Calculated properties

PBEsol run on A15 V3Au, (110) biaxial strain, ε = +1.6% finished: near-Fermi-level density of states (DOS, window half-width ≈ 0.2 eV) = 1.747 states/eV per atom, ΔE vs. the undeformed cell = 6.119 meV/atom, average in-plane normal stress (+ tensile, − compressive) = 4.551 GPa
LDA run on Zr2GaN [R-3m] finished: near-Fermi-level density of states (DOS, window half-width ≈ 0.2 eV) = 0.375 states/eV per atom, average vF = 4.561 10⁵ m/s, VRH shear modulus G = 85.36 GPa, Young's modulus (Voigt–Reuss–Hill average) = 218.2 GPa, C11 = 295.3 GPa, C12 = 85.80 GPa
r2SCAN run on IrPt2Ni [Pmmm] finished: near-Fermi-level density of states (DOS, window half-width ≈ 0.2 eV) = 1.303 states/eV per atom, average vF = 2.942 10⁵ m/s, spin polarization near EF = -10.30 %, maximum site-projected spin moment = 0.818 μB
WC run on Sc2PBi [P63/mmc] finished: near-Fermi-level density of states (DOS, window half-width ≈ 0.2 eV) = 0.518 states/eV per atom